First-principles data

crystal  space group  lab value  method  formation energy [eV/atom]
Al3O3N  R-3m  -  DFT-r2SCAN  -2.8
alpha-GeSe  No. 62  formation enthalpy -50.3 kJ/mol (298.15 K)  optB86b-vdW  -0.2
CaZn  No. 221  -  DFT-r2SCAN  -0.2
ZnC2  No. 164  -  DFT (LDA)  0.0